[DFT-LDA] Ti3CuAl8 (Imm2), neutral Ti vacancy (site 2 of 3), 24-atom cell: D(E) averaged from about 0.4 eV below to about 0.4 eV above E_F = 0.504 states/eV per atom
[SOGGA] SnGe (R3m), neutral Ge interstitial, 32-atom cell: D(E) averaged from about 0.4 eV below to about 0.4 eV above E_F = 0.182 states/eV per atom
[HSE06 hybrid DFT] trigonal V2Nb3C2N3 (P3m1): D(E) averaged from about 0.4 eV below to about 0.4 eV above E_F = 0.380 states/eV per atom
[r2SCAN meta-GGA] Cu2ZnGeS2Te2 (Fmm2), Si substituting for Ge, 1 in 4: D(E) averaged from about 0.4 eV below to about 0.4 eV above E_F = 0.105 states/eV per atom
[r2SCAN meta-GGA] Cd2ZnNAs (P21/m): D(E) averaged from about 0.4 eV below to about 0.4 eV above E_F = 0.148 states/eV per atom
[DFT (PBEsol)] monoclinic SnAu9Ca2 (C2/m), point defect Pd(Au) (6-fold site), 1 in 27: D(E) averaged from about 0.4 eV below to about 0.4 eV above E_F = 0.367 states/eV per atom
[HSE06 hybrid DFT] hexagonal Al5GaSrBa4 (P-6m2), point defect Al(Ba)[0] (14-fold site), 44-atom cell: D(E) averaged from about 0.4 eV below to about 0.4 eV above E_F = 0.502 states/eV per atom
[HSEsol] orthorhombic Ca5SbP2 (Fmmm), point defect S(P), 1 in 8: D(E) averaged from about 0.4 eV below to about 0.4 eV above E_F = 0.247 states/eV per atom